Simulation summary

Within HSE06 ΔSCF on r2SCAN+rVV10 geometries, a surface O atom (bonded to Si, and to B of the adsorbate; 0.3 Å below the adsorbate-free surface's top heavy atom) beside the adsorbed product of the step O-H* + BBr3 → O-BBr2* + HBr on (101)-oriented α-cristobalite SiO₂ with a single-silanol surface concentration of 4.9 × 10¹⁴ cm⁻² (coverage 0.61 per nm²) (remark: its lab check passed, but had no case like this; the product may have lower forms) is found to have a binding energy Eb of the oxygen 1s level with respect to the vacuum level of the surface without adsorbates (calibrated to one measured line) of 538.61 eV and an O 1s BE shift from the substrate signal of 0.66 eV.

Within HSE06 ΔSCF on r2SCAN+rVV10 geometries, an O atom (bonded to H and C, and to Zr of the surface; donating an H bond to O) of intact adsorbed BuOH on hydroxylated monoclinic ZrO₂(-111) surface (4.5 bridging OH/nm²) (coverage 0.75 per nm²) (remark: its lab check passed, but had no case like this; a bond of the surface opens) is found to have a binding energy Eb of the oxygen 1s level with respect to the vacuum level of the surface without adsorbates (calibrated to one measured line) of 537.12 eV and an O 1s BE shift from the substrate signal of 2.49 eV.

Within HSE06 ΔSCF on r2SCAN+rVV10 geometries, a surface O atom (bonded to 2 Hf, and to N of the adsorbate; 0.3 Å below the adsorbate-free surface's top heavy atom) beside intact adsorbed N2O on bare m-HfO₂(001) surface (coverage 0.95 per nm²) (remark: its lab check passed, but had no case like this; the surface is metastable, as it has a lower form) is found to have a binding energy Eb of the oxygen 1s level with respect to the vacuum level of the surface without adsorbates (calibrated to one measured line) of 538.09 eV and an O 1s BE shift from the substrate signal of 2.04 eV.

Within HSE06 ΔSCF on r2SCAN+rVV10 geometries, an O atom (bonded to C, and to Ti of the surface) of intact adsorbed CoCp(CO)2 on pristine anatase TiO₂(101) (coverage 0.86 per nm²) (remark: its lab check passed, but had no case like this) is found to have a binding energy Eb of the oxygen 1s level with respect to the vacuum level of the surface without adsorbates (calibrated to one measured line) of 538.97 eV and an O 1s BE shift from the substrate signal of 3.33 eV.

An O atom (in C2H3O2; bonded to C, and to Zn of the surface; one of 2 alike) of reacted acetic acid (split into C2H3O2 (on Zn) and H (on F)) on fluorinated wurtzite ZnO(0001), with 5.6 bridging F per nm² (coverage 0.92 per nm²) was studied in HSE06 ΔSCF on r2SCAN+rVV10 geometries (remark: its lab check passed, but had no case like this; the slab has an unscreened polarization field; the slab's own field lowers the top's lines by roughly 0.2 eV against the substrate's; other products may be lower), where its binding energy Eb of the oxygen 1s level with respect to the vacuum level of the surface without adsorbates (calibrated to one measured line) equals 537.17 eV and its O 1s BE shift from the substrate signal equals 1.32 eV.

Within r2SCAN ΔSCF on r2SCAN+rVV10 geometries, a surface O atom (bonded to H and Si, and to Ga of the adsorbate; donating an H bond to O; 0.1 Å below the adsorbate-free surface's top heavy atom) beside intact adsorbed GaCl3 on Si(100)-(2×1) with one OH and one H coadsorbed on each dimer in a non-alternating arrangement along the row (coverage 0.85 per nm²) (remark: its lab check passed, but had no case like this; the surface is metastable, as it has a lower form) is found to have a binding energy Eb of the oxygen 1s level with respect to the vacuum level of the surface without adsorbates (calibrated to one measured line) of 537.59 eV.

A surface O atom (bonded to 3 La, and to Si of the adsorbate; 0.4 Å above the adsorbate-free surface's top heavy atom) beside reacted SiMe3Cl (split into C3H9Si (on O) and Cl (on La)) on clean hexagonal La₂O₃(0001) (coverage 0.83 per nm²) was studied in r2SCAN ΔSCF on r2SCAN+rVV10 geometries (remark: its lab check passed, but had no case like this; other products may be lower; a little less sure, as it converged slowly), where its binding energy Eb of the oxygen 1s level with respect to the vacuum level of the surface without adsorbates (calibrated to one measured line) equals 535.23 eV.

Within PBEsol ΔSCF on r2SCAN+rVV10 geometries, a surface O atom (bonded to H and 2 Al, and to Al of the adsorbate; level with the adsorbate-free surface's top heavy atom) beside the adsorbed product of the step O-AlMe(OiPr)* + H2O → O-Al(OH)(OiPr)* + CH4 (earlier: AlMe2(OiPr) monomer binds at O-H and loses Me as CH4) on (0001)-oriented α-Al₂O₃ with its surface hydroxylated to 15.3 bridging OH per nm² (coverage 0.73 per nm²) (remark: its lab check passed, but had no case like this; the product may have lower forms) is found to have a binding energy Eb of the oxygen 1s level with respect to the vacuum level of the surface without adsorbates (calibrated to one measured line) of 536.22 eV and an O 1s BE shift from the substrate signal of 1.88 eV.

Within PBEsol ΔSCF on r2SCAN+rVV10 geometries, an O atom (in C4H10O3P; bonded to H and P) of reacted BuPO3H2 (split into C4H10O3P (on Ti) and H (on Ti)) on bare TiN(100) (coverage 0.56 per nm²) (remark: its lab check passed, but had no case like this; other products may be lower; the hole is probably overscreened in this small cell) is found to have an O 1s core-level binding energy (CLBE, Fermi-level reference, aligned to one measured peak) of 532.36 eV.